Computed values

We ran r²SCAN on V_Si near the interface of SiO₂ on the polar faces of 4H-SiC, model 4 (1.3 Å into the 4H-SiC from interface 2, the C face, (000-1), of 4H-SiC against SiO2, at a site bonded to 4 C, Fermi level at the VBM of 4H-SiC, against Si) (remark: one site in one model; the defect moves or rebonds away from this site; includes a wider rearrangement of the stack; its rebonding leaves an atom further out short of a bond; not checked against measurements) and found that its formation energy, charge state 0 is 3.98 eV. When a single Y adatom on H/Ru(0001) (θ_H = 1 ML in fcc hollows) is calculated with RPBE (remark: the same calculation in r2SCAN+rVV10 missed its lab check on barriers; the adatom is metastable, as it's lower once it enters or rearranges the surface), the lowest-barrier direction's hop activation energy is 0.577 eV. We ran DD-PBE0 on HSE06 geometries on Ti on Si's site next to interstitial N in 4H-SiC [P63mc] (4H polytype, charge 0, spin 1/2, on the quasi-cubic site of Si, about Cs symmetry, nucleus: Ti with 1 N at 1.92 Å and 4 C at 2.01 to 2.06 Å, part of the defect, 1.92 Å from the atom with the most spin) and found that its Voronoi spin population of the atom is -0.007 electrons. When the reaction [Zr(OH)₄(H₂O)₂] + C₇H₆O₂ ⇌ [Zr(C₇H₅O₂)(OH)₃(H₂O)₂] + H₂O in aqueous solution (ligand, in any protonation state: benzoate) is calculated with r2SCAN-D4/SMD//B3LYP-D4 with no outer waters (remark: not checked against measurements, and ωB97M-V/SMD's mean absolute error on binding constants is 9.3 log units), the log K at 25 °C is 6.2. When an O atom (neighbours Ga at 1.90 Å (which has 5 O), In at 2.12 Å (5 O), In at 2.18 Å (6 O)) in amorphous In-Ga oxide (In:Ga = 3:1) (defect-free, quenched sample 8) is calculated with r²SCAN (remark: not checked against measurements; a learned potential made the glass), the initial-state contribution to the O 1s binding energy shift from the average over O atoms in the defect-free film is -0.17 eV. When the etch step (*Si)SiI3 + I(g) → *Si• + SiI4(g) (I• breaking the last Si-Si back bond) on Si(111), with one H on each top Si atom (1.15 nm² cell) is calculated with RPBE//r2SCAN+rVV10 (remark: r2SCAN+rVV10 missed its lab check on barriers; a lower path may exist; its electronic state is in doubt; semilocal DFT tends to lower or remove radicals' barriers), the reverse barrier from an intermediate is 1.65 eV. When a C atom (bonded to 3 H and Si; one of 3 alike) of intact adsorbed SiHMe3 on F/a-Al₂O₃ at 7.2 F atoms nm⁻² (surface concentration Γ = 0.90 nm⁻²) is calculated with PBEsol ΔSCF on r2SCAN+rVV10 geometries (remark: its lab check passed, but had no case like this; one small patch, and a learned potential made the glass; the surface is metastable, as it has a lower form), the C 1s binding energy (referenced to the vacuum level of the adsorbate-free surface, calibrated to one measured line) is 290.32 eV. When Si-O bond breaking by H₃PO₄(aq) in SiO₂ modeled as a SiF₃-OSi(OH)F₂ cluster (microsolvated by 3 extra waters, 1 mol/L etchant, associative route) is calculated with LC-ωPBE-D3(BJ)/SMD//B3LYP-D4 (remark: this method missed its lab check), the relative Gibbs energy of the adduct INT2 (25 °C, separated reactants as zero) is 2.0 kJ mol⁻¹ and the ΔG_PC relative to isolated reactants (T = 25 °C) is 16.1 kJ mol⁻¹. We ran ωB97M-V//r2SCAN+rVV10 on CoCp(CO)2 adsorbed on amorphous HfO2 with 6.7 F per nm² (adsorbed without dissociation, 0.84/nm²) (remark: not checked against measurements; one small patch, and a learned potential made the glass; the surface is metastable, as it has a lower form) and found that its adsorbate binding energy E_b (more negative = stronger binding) is -1.30 eV. We ran PBEsol on a 4-atom Mo cluster on bare β-Si3N4(0001) (lowest form found, unreacted with the surface) (remark: the same calculation in r2SCAN+rVV10 missed its lab check; an atom lies within the surface; the intact adatom is only metastable; the surface is metastable, as it has a lower form) and found that its energy per atom to break the cluster up completely into isolated adatoms on the surface is 0.18 eV. When an H interstitial near the HfO₂/GaAs(110) interface (1.9 Å into the GaAs from interface 2, the lower (110) face of GaAs against HfO2, bonded to 1 As + 1 Ga at charge +1, bonded to 1 Ga at charge -1) is calculated with r²SCAN (remark: one site in one model; a metastable level in HSE06; its depth differs with its charge; the same calculation in HSE06 missed its lab check), the ε(+1/0) − E_VBM, GaAs is 0.73 eV. When N_O-N_O in InGaZnO₄ [P2/m, #10] (Ga and Zn ordered in rows, charge -1, spin 1/2, on the O site with 2 Ga and 2 Zn at a mean 2.03 Å and the O site with 2 Ga and 2 Zn at a mean 2.03 Å, about C1 symmetry, nucleus: In with 6 O at 2.15 to 2.22 Å, 3.23 Å from the atom with the most spin) is calculated with HSE06 (remark: the isotropic part lacks core polarization), the smallest-magnitude principal value of the ¹¹⁵In hyperfine tensor is -25.6 MHz, the indium-115 hyperfine tensor eigenvalue with the second-largest absolute value is -25.8 MHz and the principal ¹¹⁵In hyperfine coupling constant of largest magnitude is -26.4 MHz. We ran r2SCAN molecular dynamics on one impact of a neutral 15 eV Ar atom on monolayer of WSe2 (incident along the normal, on a line that passes 0.51 Å from Se at the top and 1.48 Å from W 1.7 Å below the top, slab at 0 K, depths below the host's highest atom, negative above it) (remark: one trajectory, not a mean) and found that its nearest-neighbor distance d_NN of the projectile at 1.3 fs is 3.87 Å, its nearest-neighbor distance d_NN of the projectile at 8.9 fs is 3.23 Å, its nearest-neighbor distance d_NN of the projectile at 16.6 fs is 2.60 Å, its nearest-neighbor distance d_NN of the projectile at 24.9 fs is 2.01 Å, its nearest-neighbor distance d_NN of the projectile at 31.3 fs is 1.78 Å and its nearest-neighbor distance d_NN of the projectile at 40.8 fs is 2.06 Å. We ran ωB97M-V/SMD//B3LYP-D4 on the third intermediate in the aqueous cleavage of the Mo-N bond of MoO2(OH)-NHMoO2OH (a cluster model of the oxidised surface of a nitride of Mo) by HO2⁻ (keeping its O-O bond) (3 further explicit waters, etchant at 1 mol/L, a path on which the metal first binds the new group; at this point: with the bond whole and a new group other than water on the metal) and found that its Wiberg bond order between the central Mo and the leaving N is 0.17, its IAO charge on the central Mo atom is 1.90 e and its IAO-derived partial atomic charge on the N being displaced is -0.97 e. We ran r²SCAN on an O atom (bonded to 1 In and 2 Ga; 3.96 Å from the defect) at interstitial H (charge +1; as a hydroxyl; nearest metals Ga at 2.4 Å, In at 2.6 Å, Ga at 2.7 Å, In at 2.7 Å and Ga at 2.8 Å) in amorphous In-Ga oxide (In:Ga = 2:1) (remark: not checked against measurements; a learned potential made the glass; without the cell's charged background, about 0.2 eV higher per unit of positive charge; with the core hole its sign may differ) and found that its initial-state contribution to the O 1s binding energy shift from the average over O atoms in the defect-free film is -0.08 eV and its change in the atom's initial-state O 1s binding energy on introducing the defect is 0.01 eV. We ran HSE06 on Ge_Si-B_Si in α-quartz SiO₂ [P3₂21, #154] (spin magnetic moments of 1 and 0 μB in charge states 0 and -1, respectively) and found that its ΔQ in the one-dimensional configuration coordinate diagram (0/-1) is 4.31 amu^½ Å and its largest atomic displacement between the 0 and -1 charge states is 0.58 Å. When the surface reaction SiBrI₂_ads → SiI₂_ads + Br_ads on tetragonal MoSi₂(110) terminated by both Mo and Si atoms is calculated with harmonic transition-state theory on rev-vdW-DF2 (remark: this method missed its lab check on barriers), the log10 of the forward rate constant in s⁻¹ at 200 °C is 9.0, the log10 of the forward rate constant in s⁻¹ at 300 °C is 9.6, the log10 of the forward rate constant in s⁻¹ at 400 °C is 10.0 and the log₁₀(k_−1/s⁻¹), reverse step, per site with θ = 1 for each reacting adsorbate, T = 300 °C is 8.1. We ran PBEsol ΔSCF on r2SCAN+rVV10 geometries on a C atom (in C6H18HfN3; bonded to 3 H and N; C-N 1.45 Å) of the adsorbed product of the step Hf(NMe2)4 → Hf(NMe2)3* + NMe2* on bare Rh(111) slab (surface concentration Γ = 1.01 nm⁻²) (remark: not checked against measurements; the product may have lower forms; the hole is probably overscreened in this small cell) and found that its core-level C 1s binding-energy shift (relative to C bonded to 3 H and N in gaseous Hf(NMe2)4, a mean over 8 such atoms, after adding the adsorbate-free surface's work function) is -0.08 eV. When an O atom (bonded to 1 In, 2 Ga and 1 Zn; 2.83 Å from the defect) at interstitial H (charge +1; as a hydroxyl; nearest metals Zn at 2.5 Å, In at 2.5 Å, In at 2.8 Å, In at 2.9 Å and Ga at 2.9 Å) in amorphous In-Ga-Zn oxide (In:Ga:Zn = 3:1:2) is calculated with LAK on r2SCAN geometries (remark: such values missed their lab check; a learned potential made the glass), the C_Q(¹⁷O) is 3.00 MHz. We ran HSE06 on Ir_Ga in ordered Ga₀.₈₇₅Al₀.₁₂₅As [F4̄3m, #216] (chemically ordered alloy, 4a site, 4 As neighbors, mean bond length 2.46 Å) and found that its shortest Ir–As separation, defect charge -1 is 2.36 Å and its Δr(Ir) from the lattice site, q = -1 is 0.15 Å. We ran r²SCAN on interstitial O paired with Cl sitting off-centre in the Al vacancy in CuAl₂ [I4/mcm, #140] (θ-phase structure, supercell of 96 sites, pair separation 4.26 Å, no shared host neighbors, Cl with 3 Al neighbors, O with 4 Al neighbors) and found that its d_min(O-Al) is 1.90 Å. We ran rev-vdW-DF2 on outward transport of sulfur atoms at the ScSi (010) facet terminated by scandium (axes c < a < b, 1.7 S atoms/nm², from its most stable site 2.15 to 4.3 Å deep to that up to 2.15 Å deep) (remark: not checked against measurements; metastable, as a structure with a displaced host atom lies over 1 eV lower; a whole plane shifted sideways, so it may depend on the slab's size; a lower route may have been missed; the saddle leads to a state with a displaced host atom; not the effective barrier, as the route passes a lower minimum that would trap the atom) and found that its energy of the saddle point relative to the starting site, without zero-point energy is 1.24 eV. When the oxidative attack of aqueous H₂O₂, together with NH₃, on the Ge–Si bond of the SiGe model cluster Ge(SiH₃)₂(OH)-SiH₃ (microsolvated with 3 more H2O, 1 mol/L etchant, pre-formed etchant complex, alternative route, oxidation in several steps) is calculated with r2SCAN-D4/SMD//B3LYP-D4 (remark: this method missed its lab check; the vibrations don't confirm a saddle; ωB97M-V's barriers for Ge and SiGe are far above those from measured etch rates), the largest free energy barrier at 25 °C measured from the reactants or any preceding minimum is 37.7 kJ mol⁻¹. We ran HSE06 on r2SCAN geometries on an O atom (bonded to 1 Ga and 3 Zn; 2.73 Å from the defect) at an O vacancy holding two H (charge 0; as two H on metals; the missing O was bonded to 1 Ga and 3 Zn; nearest metals Zn at 2.0 Å, Ga at 2.2 Å, Zn at 2.3 Å, Zn at 2.3 Å and Ga at 3.3 Å) in amorphous GaZnO_x (Ga/Zn = 1/2) (remark: such values missed their lab check; a learned potential made the glass) and found that its C_Q(¹⁷O) is 2.53 MHz.